At the RPBE level, a single tungsten adatom on Ta(110) whose surface layer is a quarter Ti (remark: the same calculation in r2SCAN+rVV10 missed its lab check on metal adatoms; the added element's arrangement is assumed) shows an adsorption energy relative to the free atom (negative = bound) of -6.074 eV.

At the r2SCAN+rVV10 level, an individual Os atom on the (100) surface of Rh (remark: this method missed its lab check on metal adatoms; the program warned about an electronic state) shows an adsorption energy relative to the free atom (negative = bound) of -6.571 eV.

According to rev-vdW-DF2, a single B adatom on clean MgO(100) (remark: not checked against measurements) has an adsorption energy relative to the free atom (negative = bound) of -2.513 eV.

At the r2SCAN+rVV10 level, a single tungsten adatom on Al(111) whose surface layer is a quarter In (remark: this method missed its lab check on metal adatoms; the adatom is metastable, as it's lower once it enters or rearranges the surface; functionals disagree on its spin; the added element's arrangement is assumed) shows an adsorption energy relative to the free atom (negative = bound) of -4.716 eV.

At the r2SCAN+rVV10 level, a single Sb adatom on W(110) (remark: not checked against measurements) shows an adsorption energy relative to the free atom (negative = bound) of -5.041 eV.

At the r2SCAN+rVV10 level, a single P adatom on bare NiAl(110) (remark: not checked against measurements) shows an adsorption energy relative to the free atom (negative = bound) of -4.545 eV.

At the RPBE level, a single molybdenum adatom on Cu(100) whose surface layer is a quarter W (remark: the same calculation in r2SCAN+rVV10 missed its lab check on metal adatoms; a lower site may have been missed; the adatom is metastable, as it's lower once it enters or rearranges the surface; the adatom is partly embedded, or the surface buckles under it; the added element's arrangement is assumed) shows an adsorption energy relative to the free atom (negative = bound) of -5.048 eV.

According to RPBE, a single Ti atom adsorbed on Pt(111) at a biaxial strain of −3% (remark: the same calculation in r2SCAN+rVV10 missed its lab check on metal adatoms) has an adsorption energy relative to the free atom (negative = bound) of -6.147 eV.

According to GGA-PBEsol, an individual B atom on the (100) surface of Pd (remark: not checked against measurements) has an adsorption energy relative to the free atom (negative = bound) of -8.390 eV.

At the HSE06+D3(BJ)//r2SCAN+rVV10 level, one carbon atom adsorbed on a 1T-phase PtSe2 monolayer (remark: not checked against measurements; the adatom is metastable, as it's lower once it enters or rearranges the surface) shows an adsorption energy relative to the free atom (negative = bound) of -3.269 eV.

At the r2SCAN+rVV10 level, the Cl monomer on monolayer MoSe2 (remark: not checked against measurements) shows an adsorption energy relative to the free atom (negative = bound) of -1.012 eV.

According to HSE06+D3(BJ)//r2SCAN+rVV10, an isolated Ni atom adsorbed on 1L-WS2 at +3% biaxial strain (remark: the same calculation in r2SCAN+rVV10 missed its lab check on metal adatoms; D3's coefficients switch near this geometry) has an adsorption energy relative to the free atom (negative = bound) of -2.294 eV.

At the r2SCAN+rVV10 level, a single Pt adatom on Si(111), with one F on each top Si atom (remark: this method missed its lab check on metal adatoms; the adatom is metastable, as it's lower once it enters or rearranges the surface; it lies within the top layers, so is no ordinary adatom; an idealized termination) shows an adsorption energy relative to the free atom (negative = bound) of -5.064 eV.

At the r2SCAN+rVV10 level, a single Hf adatom on clean ZrN(100) (remark: this method missed its lab check on metal adatoms; the program warned about an electronic state) shows an adsorption energy relative to the free atom (negative = bound) of -4.260 eV.

According to RPBE, an isolated iron adatom on Ru(0001) at full hydrogen coverage of the fcc hollows (remark: the same calculation in r2SCAN+rVV10 missed its lab check on metal adatoms) has an adsorption energy relative to the free atom (negative = bound) of -2.655 eV.

At the rev-vdW-DF2 level, a single Pd adatom on clean RuAl(110) (remark: the same calculation in r2SCAN+rVV10 missed its lab check on metal adatoms) shows an adsorption energy relative to the free atom (negative = bound) of -3.962 eV.

At the rev-vdW-DF2 level, a single Co adatom on bare rutile TiO2(110) (remark: the same calculation in r2SCAN+rVV10 missed its lab check on metal adatoms; the adatom is metastable, as it's lower once it enters or rearranges the surface; depends on the slab's thickness) shows an adsorption energy relative to the free atom (negative = bound) of -2.814 eV.

According to HSE06+D3(BJ)//r2SCAN+rVV10, a single Cl adatom on bare α-quartz SiO2(0001), closed by siloxane bridges (remark: not checked against measurements) has an adsorption energy relative to the free atom (negative = bound) of -0.186 eV.

According to RPBE, a single Ga adatom on Hf(0001) (remark: the same calculation in r2SCAN+rVV10 missed its lab check on metal adatoms; the slab's magnetism may be an artefact) has an adsorption energy relative to the free atom (negative = bound) of -2.853 eV.

According to r2SCAN+rVV10, an isolated Co atom adsorbed on 1L-WSe2 at +3% biaxial strain (remark: this method missed its lab check on metal adatoms; the adatom is metastable, as it's lower once it enters or rearranges the surface) has an adsorption energy relative to the free atom (negative = bound) of -1.877 eV.

According to r2SCAN+rVV10, an individual Si atom on the (100) surface of Ni (remark: not checked against measurements) has an adsorption energy relative to the free atom (negative = bound) of -6.045 eV.

According to RPBE, an individual F atom on the (100) surface of Ag (remark: not checked against measurements) has an adsorption energy relative to the free atom (negative = bound) of -3.450 eV.

According to GGA-PBEsol, one silver atom adsorbed on a 1T-phase PtS2 monolayer (remark: the same calculation in r2SCAN+rVV10 missed its lab check on metal adatoms) has an adsorption energy relative to the free atom (negative = bound) of -1.373 eV.

At the RPBE level, a lone Cu ad-atom on V(110) (remark: the same calculation in r2SCAN+rVV10 missed its lab check on metal adatoms; the slab's magnetism may be an artefact) shows an adsorption energy relative to the free atom (negative = bound) of -3.141 eV.

At the RPBE level, a single Ge adatom on clean TiC(100) (remark: not checked against measurements) shows an adsorption energy relative to the free atom (negative = bound) of -2.762 eV.

At the rev-vdW-DF2 level, an isolated Ge adatom on fully H-terminated diamond(111), one H per top C atom (remark: not checked against measurements) shows an adsorption energy relative to the free atom (negative = bound) of -0.476 eV.

At the r2SCAN+rVV10 level, a single Ag adatom on Mo(100) (remark: this method missed its lab check on metal adatoms; the slab's magnetism may be an artefact) shows an adsorption energy relative to the free atom (negative = bound) of -3.299 eV.

According to r2SCAN+rVV10, a single Co adatom on fcc Co(111) (remark: this method missed its lab check on metal adatoms) has an adsorption energy relative to the free atom (negative = bound) of -4.119 eV.

At the RPBE level, a single Bi adatom on Zr(0001) (remark: the same calculation in r2SCAN+rVV10 missed its lab check on metal adatoms; the program warned about an electronic state; the slab's magnetism may be an artefact) shows an adsorption energy relative to the free atom (negative = bound) of -3.531 eV.

At the rev-vdW-DF2 level, a single Ir adatom on monolayer 1T-HfSe2 (remark: the same calculation in r2SCAN+rVV10 missed its lab check on metal adatoms) shows an adsorption energy relative to the free atom (negative = bound) of -5.416 eV.

At the GGA-PBEsol level, a single P adatom on monolayer MoTe2 (remark: not checked against measurements) shows an adsorption energy relative to the free atom (negative = bound) of -0.952 eV.

At the rev-vdW-DF2 level, one Ti adatom on a θ-TaN(0001) slab whose next N layer is wholly NH (remark: the same calculation in r2SCAN+rVV10 missed its lab check on metal adatoms; it has partly or wholly broken a bond of the surface; an idealized termination) shows an adsorption energy relative to the free atom (negative = bound) of -6.858 eV.